Simulation summary

HSE06 hybrid DFT predicts that NbPd (P4/mmm, No. 123) (remark: doubtful: it includes the strain energy of another functional's geometry) has an enthalpy of formation of -0.4 eV atom⁻¹. MACE-MPA-0 (machine-learned potential) gives CuInSn (P4_2/mmc, No. 131) a bulk modulus B of 57 GPa.